We ran hybrid DFT (HSE06) on tetragonal ZnRuTeO₆ (P4₂nm) and found that its calculated direct band gap is 2.33 eV. We ran DFT (r2SCAN) on tetragonal ZrTaNb₂ (P4/mmm) and found that its bare Drude plasma energy is 6.86 eV, its minimum Drude plasma frequency over polarization directions is 5.89 eV, its energy of the lowest plasmon mode is 13.07 eV, its plasmonic quality factor −ε_1/ε_2 at 633 nm is 0.67, its fraction of incident sunlight absorbed by an opaque specimen is 32 % and its luminous transmittance of a 10 nm thick film is 32 %. We ran DFT (r2SCAN) on hexagonal Y₃PtGa₃Ge₂ (P6̄2m) and found that its n(Ga 4p) per atom summed over filled states is 2.2, its gallium 4p band centre (filled states only, Fermi level at zero) is -3.93 eV, its n(Ge 4s) per atom summed over filled states is 1.3, its germanium 4s band centre (filled states only, Fermi level at zero) is -9.16 eV, its n(Ge 4p) per atom summed over filled states is 2.9 and its germanium 4p band centre (filled states only, Fermi level at zero) is -3.18 eV. When Sc6GeSe3S2 (C2/m) is calculated with DFT (r2SCAN), the average net Bader charge per Sc atom is 1.62 e, the average net Bader charge per Ge atom is -2.03 e, the average net Bader charge per Se atom is -1.46 e and the average net Bader charge per S atom is -1.65 e.